Within r2SCAN, Sc5O2 [C2/c] is found to have a volume of 17 Å³ per atom.
The (001) face of palladium indium arsenide (Pd₅InAs) [P4/mmm] was studied in r2SCAN, where its surface energy equals 1.5 J/m².